Task: estimate the transition-state theory on r2SCAN+rVV10 result for the reaction O-H* + RuCp2 → O-Ru(C5H5)* + CpH (RuCp2 = bis(cyclopentadienyl)ruthenium) at a full inhibitor layer of bis(dimethylamino)dimethylsilane (bound by SiMe2(NMe2)2 + H* → SiC4H12N* + C2H7N; 0.7 per nm²) on amorphous SiO2 with a methylated surface, used as a model of SiOCH, having 2.8 Si-CH3 and 1.4 OH per square nanometer (1.45 nm² supercell, gas pressure 10 Pa) (remark: not checked against measurements; one patch of a glass that a learned potential made; the slab may have a lower form; with estimated vibrations).
Answer: activation energy for reaction out of the adsorbed state from the Arrhenius equation at 250 °C 2.38 eV, log₁₀ of the Arrhenius prefactor for the surface reaction starting from the adsorbed state, in s⁻¹, at 250 °C 12.0, log k (base 10, k in s⁻¹) for the surface reaction from the adsorbed state at 250 °C -10.9, log10(k_−1/s⁻¹) for the reverse step at 250 °C 6.8, Arrhenius activation energy for desorption of the gaseous product at 250 °C 1.44 eV and log10 of the pre-exponential factor for product desorption in s⁻¹ at 250 °C 18.6